Simulation summary

Compound, Symmetry, Case, Theory, Remark, Isotropic hyperfine parameter a for ²⁷Al [MHz], ²⁷Al anisotropic hyperfine constant b (A∥ = a + 2b) [MHz]
wurtzite aluminum nitride, #186, "calcium–zirconium complex (Ca(Al)–Zr(Al)), charge +1, spin 1/2, about C1 symmetry, nucleus: Al with 4 N at 1.86 to 1.94 Å, 1.94 Å from the atom with the most spin", PBEsol on HSE06 geometries, the isotropic part lacks core polarization, -14.6, 0.61